First-principles data

rev-vdW-DF2 predicts that Ir(CF3C(O)CC(CF3)O)(CO)2* → Ir(CO)2* + CF3C(O)CC(CF3)O* on Ir(111) (remark: the barrier may be far too high, as the path may not begin at the reactant's lowest pose) has an Ir–C distance in the transition state, breaking bond of 2.72 Å, a modulus of the imaginary harmonic frequency of the transition structure on a rigid slab of 77 cm⁻¹, a net Bader charge of the adsorbate at the transition state of -0.84 e and a zero-point energy correction to the forward activation energy of -0.01 eV.